{"formula": "Y2NBi", "sg": "P4/nmm, tetragonal", "xc": "HSEsol", "theoretical band gap E_g [eV]": 0.00}
{"formula": "Mo2SSeTe2", "case": "neutral Mo vacancy defect (next to 1 S, 2 Se and 3 Te) in a sheet, 36-atom cell, from the pure elements", "xc": "DFT (LDA)", "remark": "doubtful: it includes the strain energy of another functional's geometry", "defect formation energy [eV]": 4.76}
{"formula": "La2Fe2GeSi", "sg": "P4mm, tetragonal", "xc": "r2SCAN+rVV10", "DOS within ~0.4 eV of E_F [states/eV per atom]": 0.810}
{"formula": "Li2CdGe", "sg": "Fm-3m, cubic", "case": "neutral Cd vacancy defect, 32-atom cell, from the pure elements", "xc": "DFT-PBEsol", "remark": "doubtful", "defect formation energy [eV]": 0.46}
{"formula": "Sn8Si7C", "sg": "P1, triclinic", "case": "Ga dopant on a Si site (site 7 of 7), 1 in 14", "xc": "DFT-r2SCAN", "DOS within ~0.4 eV of E_F [states/eV per atom]": 0.130}
{"formula": "mullite-type Bi2Al4O9", "case": "P dopant on an O site (site 2 of 4), 1 in 18", "xc": "PBEsol+SOC", "remark": "doubtful: the k-mesh, or the interpolation on it, may be too coarse", "net μ_spin per cell [μ_B]": 0.499, "maximum site-projected spin moment [μ_B]": 0.135}
{"formula": "Nb3Au2", "sg": "I4/mmm, tetragonal", "case": "Si dopant on a Nb site (next to 5 Au and 9 Nb), 3.7% Si", "xc": "DFT-r2SCAN", "DOS within ~0.4 eV of E_F [states/eV per atom]": 0.609}
{"formula": "Ba2Mg2BiAsH2", "sg": "P21/m", "xc": "DFT-r2SCAN", "theoretical band gap E_g [eV]": 1.32}
{"formula": "In5GaP5As", "sg": "P3m1, trigonal", "case": "neutral Ga vacancy defect, 48-atom cell", "xc": "r2SCAN0", "remark": "doubtful: the moment doesn't fit the electron count, so bands are partly filled on this k-mesh", "theoretical largest eigenvalue gap in the neighborhood of the Fermi level [eV]": 1.034, "theoretical energy gap between occupied and unoccupied states [eV]": 0.000, "net μ_spin per cell [μ_B]": 2, "maximum site-projected spin moment [μ_B]": 0.309}
{"formula": "Ti2NiAs", "sg": "P-1, triclinic", "xc": "DFT-r2SCAN", "a-axis length [angstrom]": 3.564, "unit cell dimension b [angstrom]": 4.994, "c-axis lattice parameter [angstrom]": 7.085}
{"formula": "Hf8C3N4", "sg": "C2/m, monoclinic", "case": "Sn dopant on a Hf site (next to 1 C and 4 N), 1 in 16", "xc": "HISS", "DOS within ~0.4 eV of E_F [states/eV per atom]": 0.204}
{"formula": "HfZrTi3N5", "sg": "I4mm, tetragonal", "case": "neutral Ti vacancy defect (site 1 of 3), 50-atom cell, from the pure elements", "xc": "PET-OMAD-S (machine-learned potential)", "defect formation energy [eV]": 2.76}